Within r²SCAN, LiTaCoIn (space group F-43m) is found to have a cell volume per atom of 14.2 Å3/atom.
RbBrCl2 (space group P6_3/mmc) was studied in HSE06+D3, where its cell volume per atom equals 29.4 Å3/atom.
HgSbP (space group P3m1) was studied in r2SCAN, from the optical spectrum, where its ħω_p (Drude) equals 5.06 eV.
Within r²SCAN, zinc zirconium titanium nitride (Zn8Zr7TiN16) (space group Pm) is found to have a ρ of 5.59 g/cm3, an E_hull (compound itself excluded from the hull) of 48 meV per atom and an atomisation energy per atom of 5.22 eV per atom.
Within r²SCAN, molybdenum aluminum germanide (Mo3AlGe5) (space group C2) is found to have a cell volume per atom of 15.0 Å3/atom.
Within r2SCAN+rVV10, silver lead selenide (Ag2PbSe3) (space group Cmc2_1) is found to have an E_form of -0.13 eV per atom.
cesium lead germanide (Cs2PbGe) (space group I-4c2) (temperature: 300) was studied in Boltzmann equation in r2SCAN, where its mean fractional phonon linewidth at T = 300 K from r²SCAN Boltzmann transport calculations equals 8.83 %.
zinc-blende GaN (space group F-43m) (temperature: 300) was studied in r²SCAN, where its maximum directional lattice thermal conductivity at 300 K from the Boltzmann transport equation with r2SCAN equals 224.07 W m⁻¹ K⁻¹, its mean κ_lat at 300 K with no phonon–isotope scattering (r2SCAN phonon BTE) equals 322.87 W m⁻¹ K⁻¹, its four-phonon contribution to the total scattering rate of heat-carrying phonons at 300 K (BTE, r2SCAN) equals 5.8 %, its Λ at κ_cum/κL = 0.5 (r2SCAN phonon BTE, 300 K) equals 290.0 nm, its BTE-calculated LTC along the a axis at 300 K using r2SCAN equals 224.07 W m⁻¹ K⁻¹ and its b-axis lattice thermal conductivity at 300 K from the Boltzmann transport equation with r2SCAN equals 224.07 W m⁻¹ K⁻¹. When GaN (P63mc) is measured, the thermal conductivity is 2 W/(cm K) (single crystal, 1e+18 carriers per cm³, in the basal plane, 298 K, n-type, laser flash).